Simulation summary

[r2SCAN+rVV10] C18H20CuN2O10S2 (P-1): field gradient Vzz (N) = -5.90 ×10²¹ V/m², field gradient's asymmetry (N) = 0.20, quadrupole coupling size (N) = 2.92 MHz, highest NQR line (N) = 2.33 MHz, field gradient Vzz (Cu) = 3.15 ×10²¹ V/m², field gradient's asymmetry (Cu) = 0.86
[r2SCAN+U+rVV10] K2WBr4Cl2 (C2/m): hole mass (at 11° from the normal to the bc plane) = 1.6 m_e, hole mass (at 11° from c) = 3.9 m_e, hole mass (along b) = 3.9 m_e
[r2SCAN] TaRhGa (P-6m2): mean interband ε2 from 800 to 2500 nm = 9.8
[r2SCAN] Ni2Rh3Ir2 (P-1): nearest neighbours (Ni–Rh) = 2.60 Å, nearest neighbours (Rh–Ir) = 2.61 Å
[r2SCAN] Ag5Al2 (Immm): reflectance (450 nm) = 76 %, reflectance (550 nm) = 77 %, reflectance (633 nm) = 76 %, reflectance (650 nm) = 76 %
[r2SCAN+rVV10 shifted to the HSE06 gap] Rb2TaBr4Cl2 (C2/m): calculated onset above band gap = 0.05 eV, onset of direct absorption at 10 per μm = 2.69 eV, direct absorption at 589 nm = 0.49 per μm, efficiency of an ideal solar cell 0.5 μm thick by direct absorption = 14.4 %
[r2SCAN] TiNbVIr (F-43m): nearest neighbours (Nb–V) = 2.69 Å, nearest neighbours (Ti–Ir) = 2.69 Å, nearest neighbours (Ti–Nb) = 2.69 Å
[r2SCAN] Mg2PdSi2 (C2/m): wavelength (dip in reflectance) = 610 nm, reflectance (dip in reflectance) = 44 %